First-principles data

crystal & symmetry & system & method & shear modulus [GPa] & modulus of elasticity [GPa] \\
\hline
Li2Mn5Al5 & P4/mmm & - & r2SCAN & 54 & 128 \\
Ba$_3$Tb$_2$O$_5$Cl$_2$ & I4/mmm, tetragonal & - & r2SCAN+rVV10 & 34 & 89 \\
intermetallic FeNiAl$_2$ & Fm$\bar{3}$m, cubic & - & r2SCAN & 105.6 & 256 \\
intermetallic Na$_2$PtHgBi$_2$ & Pmc2$_1$, orthorhombic & treated as non-magnetic & r2SCAN & 12 & 33 \\
hafnium aluminum carbide (Hf$_2$Al$_4$C$_5$) & R$\bar{3}$m, rhombohedral & - & PBE & 131.1 & 319 \\
intermetallic HfFeInAl$_4$ & P4/mmm, tetragonal & - & r2SCAN & 69 & 169 \\
β-MnO$_2$ & P4$_2$/mnm, tetragonal & - & r2SCAN & 118 & 308 \\
Ba3SnO & I4/mcm & - & r2SCAN & 26 & 63 \\
Mg$_8$O$_7$(OH)$_2$ & P$\bar{1}$, triclinic & - & r2SCAN+rVV10 & 99 & 240 \\
intermetallic LaAuIn & Pnma, orthorhombic & - & r2SCAN & 25 & 68 \\
intermetallic U$_2$WOs$_2$ & Cmcm, orthorhombic & - & r2SCAN & 86 & 225 \\
RbBe$_2$CN$_3$ & Pmma, orthorhombic & - & r2SCAN+rVV10 & 43 & 110 \\